DFT-PBEsol gives monoclinic Ag2Ga4La3 (space group No. 12) a D(E) averaged from about 0.2 eV below to about 0.2 eV above EF of 0.630 states/eV per atom.
DFT-r2SCAN gives the (110) facet of quaternary Heusler CoMnRhSn (space group No. 216) (6.4 Å thick film) a D(E) averaged from about 0.2 eV below to about 0.2 eV above EF of 0.514 states/eV per atom, a spin polarisation near the Fermi level of 5.52 % and a largest atomic spin magnetic moment of 4.099 Bohr magnetons.
DFT-r2SCAN predicts that a (0001)-oriented film of Ir3Rh (approximately 11 Å thick, with Zn on the outermost Ir sites) (remark: doubtful) has a D(E) averaged from about 0.2 eV below to about 0.2 eV above EF of 0.888 states/eV per atom.
DFT-PBEsol gives the (001) facet of monoclinic Au8Ga2Mg (space group No. 12) (12.4 Å thick film) a D(E) averaged from about 0.2 eV below to about 0.2 eV above EF of 0.291 states/eV per atom.
DFT-PBEsol predicts that the (101) facet of tetragonal Al4Fe5W (space group No. 123) (11.3 Å thick film) has a D(E) averaged from about 0.2 eV below to about 0.2 eV above EF of 0.847 states/eV per atom, a spin polarisation near the Fermi level of -30.28 % and a largest atomic spin magnetic moment of 2.664 Bohr magnetons.
DFT-PBEsol gives the (100) facet of tetragonal BaGePdSi2 (space group No. 107) (4.4 Å thick film) (remark: doubtful) a D(E) averaged from about 0.2 eV below to about 0.2 eV above EF of 0.537 states/eV per atom.
TASK gives In3AsS2 (space group Immm) a D(E) averaged from about 0.2 eV below to about 0.2 eV above EF of 0.226 states/eV per atom.
r²SCAN+SOC predicts that the (11-20) surface of PdAuBi6 (space group R-3) (3.5 Å film) (remark: doubtful) has a D(E) averaged from about 0.2 eV below to about 0.2 eV above EF of 0.496 states/eV per atom.
DFT-PBEsol gives the (10-11) facet of hexagonal Pt2Te (space group No. 194) (12.6 Å thick film) a D(E) averaged from about 0.2 eV below to about 0.2 eV above EF of 0.539 states/eV per atom.
vdW-DF2 gives the (110) facet of tetragonal CoIr2Pt (space group No. 99) (5.7 Å thick film) a D(E) averaged from about 0.2 eV below to about 0.2 eV above EF of 1.446 states/eV per atom, a spin polarisation near the Fermi level of -17.27 % and a largest atomic spin magnetic moment of 1.257 Bohr magnetons.
DFT-HSE06 gives a (10-10)-oriented film of Ni2SiZr (ca. 10 Å thick, in the ordered crystal's own setting, outermost Ni sites occupied by Pt) a D(E) averaged from about 0.2 eV below to about 0.2 eV above EF of 0.488 states/eV per atom.
DFT-HSE06 predicts that the (110) facet of cubic F6K2NaZn (space group No. 225) (8.8 Å thick film) has a D(E) averaged from about 0.2 eV below to about 0.2 eV above EF of 0.560 states/eV per atom.
DFT-HSE06 predicts that the (100) facet of B19 MoRh (space group No. 51) (13.1 Å thick film) has a D(E) averaged from about 0.2 eV below to about 0.2 eV above EF of 0.613 states/eV per atom.
SG4 predicts that the (11-20) facet of rhombohedral La2Mg3Zn3 (space group No. 160) (7.5 Å thick film) has a D(E) averaged from about 0.2 eV below to about 0.2 eV above EF of 0.751 states/eV per atom.
DFT-r2SCAN gives the (101) facet of tetragonal Te4Zr5 (space group No. 87) (7.2 Å thick film) a D(E) averaged from about 0.2 eV below to about 0.2 eV above EF of 0.839 states/eV per atom.
r²SCAN+SOC gives the (11-20) surface of AuCuSn2 (space group R-3) (7.3 Å film) (remark: doubtful) a D(E) averaged from about 0.2 eV below to about 0.2 eV above EF of 0.565 states/eV per atom.
BEEF-vdW gives a (100)-oriented film of CGe2Mo2Y2 (ca. 9 Å thick, in the ordered crystal's own setting, outermost Mo sites occupied by W) a D(E) averaged from about 0.2 eV below to about 0.2 eV above EF of 0.550 states/eV per atom.
DFT-PBEsol predicts that the (101) facet of tetragonal BiZr (space group No. 129) (13.4 Å thick film) has a D(E) averaged from about 0.2 eV below to about 0.2 eV above EF of 0.682 states/eV per atom.
DFT-HSE06 gives the (100) facet of tetragonal O4Sr2Ta (space group No. 139) (8.0 Å thick film) a D(E) averaged from about 0.2 eV below to about 0.2 eV above EF of 0.315 states/eV per atom.
HISS predicts that rhombohedral Co2Fe2Mn3 (space group No. 166) has a D(E) averaged from about 0.2 eV below to about 0.2 eV above EF of 0.561 states/eV per atom.
HSE12 predicts that the (001) surface of LaRhSn2 (space group Cmcm) (4.6 Å film) has a D(E) averaged from about 0.2 eV below to about 0.2 eV above EF of 0.604 states/eV per atom.
DFT-HSE06 predicts that a (100) film of TaWMo (about 13 Å thick, with Nb for the outermost Mo) has a D(E) averaged from about 0.2 eV below to about 0.2 eV above EF of 0.550 states/eV per atom.
r²SCAN+SOC gives the (110) surface of Mg3PtAu2 (space group P4/mmm) (11.2 Å film) (remark: doubtful) a D(E) averaged from about 0.2 eV below to about 0.2 eV above EF of 0.337 states/eV per atom.
DFT-HSE06 gives the (100) facet of orthorhombic Pd3Pt4 (space group No. 71) (5.5 Å thick film) a D(E) averaged from about 0.2 eV below to about 0.2 eV above EF of 1.161 states/eV per atom.
r²SCAN-L gives the (001) facet of monoclinic Ag6MgPd2 (space group No. 12) (18.0 Å thick film) (remark: doubtful) a D(E) averaged from about 0.2 eV below to about 0.2 eV above EF of 0.258 states/eV per atom.
DFT (LDA) gives the (100) facet of tetragonal AuBaSn3 (space group No. 107) (5.0 Å thick film) a D(E) averaged from about 0.2 eV below to about 0.2 eV above EF of 0.695 states/eV per atom.
DFT (LDA) gives the (100) facet of tetragonal Ge2PdTi2 (space group No. 127) (12.8 Å thick film) a D(E) averaged from about 0.2 eV below to about 0.2 eV above EF of 0.913 states/eV per atom.
DFT-HSE06 gives the (100) facet of tetragonal CaCoGe2Pd (space group No. 119) (8.1 Å thick film) a D(E) averaged from about 0.2 eV below to about 0.2 eV above EF of 0.347 states/eV per atom, a spin polarisation near the Fermi level of 30.60 % and a largest atomic spin magnetic moment of 1.698 Bohr magnetons.
r²SCAN+SOC predicts that the (10-10) surface of Ta2RuN3 (space group P-62m) (8.9 Å film) has a D(E) averaged from about 0.2 eV below to about 0.2 eV above EF of 0.590 states/eV per atom.
DFT (LDA) gives tetragonal FLaPRh (space group No. 129) a D(E) averaged from about 0.2 eV below to about 0.2 eV above EF of 0.409 states/eV per atom.
DFT-PBEsol gives tetragonal InNi3 (space group No. 139) (remark: doubtful: the average over energy may be far from the value at the Fermi level itself, and can even change the other way) a D(E) averaged from about 0.2 eV below to about 0.2 eV above EF of 1.368 states/eV per atom.
DFT-PBEsol predicts that the (111) facet of cubic In2Rh (space group No. 225) (3.6 Å thick film) (remark: doubtful) has a D(E) averaged from about 0.2 eV below to about 0.2 eV above EF of 0.627 states/eV per atom.